[r²SCAN] SrRhBi in Pnma: formation energy per atom = -0.61 eV atom⁻¹
[r²SCAN] Ba₂Mg₂Al₁₅ in R-3m: formation energy per atom = -0.12 eV atom⁻¹
[r²SCAN+rVV10] Cu2Al2Se3S in C2: formation energy per atom = -0.80 eV atom⁻¹
[GGA-PBEsol] IrB in P-6m2: formation energy per atom = -0.21 eV atom⁻¹
[r²SCAN] Hg₆Si₂O₇ in C2/m: formation energy per atom = -1.41 eV atom⁻¹
[r²SCAN+rVV10] Sm₂(CN₂)₃ in C2/m: formation energy per atom = -0.95 eV atom⁻¹
[r²SCAN] Ce₆TaO₁₂ in R-3: formation energy per atom = -3.68 eV atom⁻¹
[HSE] In₂AsP in P-4m2: formation energy per atom = -0.34 eV atom⁻¹